NaYS2 in R-3m, (11-20) surface, 8.0 Å film; DFT (r2SCAN); surface energy per unit area: 0.92 J/m2
ordered Ge0.25Si0.75O2(001) in Immm, 9.1 Å film; rigid-ion Morse (force field); surface energy per unit area: 1.94 J/m2
Zr2N2O(001) in Pnma, 12.6 Å film; DFT-PBEsol; surface energy per unit area: 2.15 J/m2
Cd2SrSb2(11-20) in P-3m1, 4.8 Å film; DFT-PBE; surface energy per unit area: 0.39 J/m2
ordered In0.5Ga0.5Te(11-20) in R-3m, 6.4 Å film; DFT-PBEsol; surface energy per unit area: 0.41 J/m2
RuMo(11-20) in P-6m2, 8.3 Å film; DFT-PBE; surface energy per unit area: 2.59 J/m2
B2 TiZn in Pm-3m, (110) surface, 8.8 Å film; DFT-PBE; surface energy per unit area: 1.82 J/m2
NiAs-type FeSe(10-10), 9.9 Å film; CHGNet 0.3.0 (machine-learned potential); surface energy per unit area: 0.34 J/m2
PbMg(100) in Pmma, 10.7 Å film; PBE+D3(BJ) (remark: doubtful: it includes the strain energy of another functional's geometry); surface energy per unit area: 0.58 J/m2
Re2B(101) in I4/mcm, 5.2 Å film; PET-OMAD-S (machine-learned potential); surface energy per unit area: 3.36 J/m2
InAg(11-20) in P3m1, 6.2 Å film; PET-OMAD-S (machine-learned potential); surface energy per unit area: 0.58 J/m2
Ti2ReRu in Fm-3m, (110) surface, 6.6 Å film; DFT-PBE; surface energy per unit area: 2.74 J/m2